| Formula | Case | Theory | IP [eV] |
|---|---|---|---|
| tetragonal GeO2(001) surface | slab thickness = 5.8 Å | PBE+rVV10L | 8.18 |